DFT results

NbPtSe4 (space group P2/m) by PBE+D3(BJ) => formation energy -0.44 eV atom⁻¹
TiSi (space group Cmmm), -2.4% uniaxial strain along [001], other dimensions held by PET-MAD-S 1.6 (machine-learned potential) => lowest zone-center optical phonon frequency (negative if imaginary) 169.7 1/cm
GaFeO3 (space group Pm-3m) by PBEsol => formation energy -0.95 eV atom⁻¹
Sn8S3Se3Te2 (space group Pm), cell parameters taken from Ge8S3Se3Te2 by revTPSS => mean density of states in a window of roughly ±0.4 eV centred on EF 0.105 states/eV per atom